Computed values

Crystal & Symmetry & Method & Result \\
\hline
MgZnSi2O6 & C2/c & PBEsol & mean Mg–neighbor distance (6 nearest neighbors) 2.113 Å; mean Zn–neighbor distance (6 nearest neighbors) 2.296 Å \\
CoMg$_2$Zn$_2$O$_5$ & Imm2 & PBE & mean Mg–neighbor distance (6 nearest neighbors) 2.132 Å \\